Calculated properties

| compound | case | theory | remark | ΔE_ads for the molecularly adsorbed state (negative = stable) [eV] |
|---|---|---|---|---|
| methylated amorphous SiO2 (a model of SiOCH), with 2.8 Si-CH3 and 1.4 OH per nm², carrying the product of C-H* + RuO4 → C-(RuO4·H)* | H2 adsorbed, lateral cell area: 1.45 nm² | r2SCAN+rVV10 | not checked against measurements; one patch of a glass that a learned potential made; the slab may have a lower form | -0.08 |
| bare W(110) | Mo(C6H6)2 adsorbed, 1.13 nm² cell | RPBE//r2SCAN+rVV10 | not checked against measurements; a structure isn't fully relaxed; crowded by its periodic images; the adsorbed molecule has a nearly broken bond | -1.68 |
| amorphous Si3N4 with 4.3 NH2 and 4.3 NH per 100 Å² of surface | (cyclopentadienyl)trimethoxohafnium adsorbed on a full inhibitor layer of acetylacetone (enol) (bound by Hacac + NH2* → C5H7O2* + NH3; 3.4 per nm²), lateral cell area: 1.16 nm² | ωB97M-V//r2SCAN+rVV10 | not checked against measurements; one patch of a glass that a learned potential made; the slab has a lower form | -0.93 |
| clean Ru(0001) | trimethylaluminium adsorbed on a full inhibitor layer of (dimethylamino)trimethylsilane (bound by SiMe3(NMe2) → SiC5H14N* + ½ H2; 1.9 per nm²), lateral cell area: 1.57 nm² | r2SCAN+rVV10 | not checked against measurements; the inhibitors move aside, over an unknown barrier | -0.77 |